DFT-PBEsol run on TiBaAs2 (#194), biaxial ε∥ = +1.2%, (0001) plane finished: electronic density of states near the Fermi level (within about 0.2 eV) = 0.297 states/eV per atom, strain energy = 1.885 meV atom⁻¹, direction-averaged in-plane stress σip (positive for tension) = 0.983 GPa